DFT results

isolated Si center in polar HfO₂:Si for Δμ(O) = −3 eV; VASP (PBEsol, Makov-Payne); ionic relaxation energy for the first excess electron: 1.60 eV; E_opt of the first trapped electron: 2.01 eV; U value of the defect: -0.104 eV; binding energy E_bind: 0.000 eV